Computed values

Calculations on manganese ditelluride (P$\bar{3}$m1) with r2SCAN with spin-orbit coupling, self-consistent yield a self-consistent r2SCAN magnetocrystalline anisotropy constant K of 5.14 MJ/m³ and a magnetocrystalline anisotropy energy per magnetic site in r2SCAN with self-consistent spin-orbit coupling of 2.546 meV.
With r2SCAN, we obtain for strontium dioxide (C2) a theoretical density of 4.34 g cm⁻³ and a cohesive energy of 4.35 eV/atom. As measured, SrO2 (tetragonal, I4/mmm) has a density of 4.78 g/cm³ (298 K).
With r2SCAN, we obtain for Cs$_{4}$BaI$_{6}$ (R$\bar{3}$c) a theoretical density of 3.91 g cm⁻³, a decomposition energy ΔE$_{d}$ (compound minus competing phases) of 9 meV atom⁻¹ and a cohesive energy of 2.98 eV/atom.
Calculations on ferrous disulfide(001) (I$\bar{4}$2d) with r2SCAN+rVV10 yield a surface energy per unit area of 0.1 J/m².
Calculations on Sm$_{2}$MgSnO$_{6}$ (P2$_{1}$/c) with r2SCAN yield a volume of 12 A^3/atom.
With r2SCAN, we obtain for Ca$_{2}$CoO$_{4}$ (Fddd) a net magnetic moment μ of 0.0 μB/atom.
With r2SCAN+rVV10, we obtain for TbInSiO$_{5}$ (P2$_{1}$/c) a volume of 12 A^3/atom.
With r2SCAN, we obtain for Mn$_{3}$IrCu$_{3}$Te (C2/m) a volume of 14 A^3/atom.
With r2SCAN, we obtain for Sc$_{2}$Ti$_{2}$N$_{3}$ (C2/m) a theoretical band gap E$_{g}$ of 0.0 eV.
With r2SCAN, we obtain for MnZrNbN$_{2}$ (P4/nmm) a site magnetic moment (max.) of 2.72 μ_B, a magnetisation μ$_{0M}$ of 0.00 T, an absolute DOS spin polarization at E$_{F}$ of 0.00 % and a ferromagnetic stabilization energy relative to the lowest competing magnetic order of -136 meV per magnetic atom.
Calculations on KNbMoO$_{6}$ (P4$_{1}$) with HSE06 with spin-orbit coupling yield an offset of the lowest direct bandgap above the fundamental bandgap (HSE06 hybrid functional with spin–orbit interaction) of 0.02 eV and a HSE06 band gap reduction due to spin-orbit coupling of 0.03 eV.
With r2SCAN, we obtain for AlTiN (R$\bar{3}$m) a net magnetic moment μ of 0.0 μB/atom.